Calculated properties

Crystal	Symmetry	System	Functional	Shortest nitrogen-copper distance [Å]
copper	Fm-3m	Zn_Cu-N_i pair, separated by 1.99 Å, 4 host atoms adjacent to both, 5 Cu around N, 108-site supercell	r2SCAN meta-GGA	1.91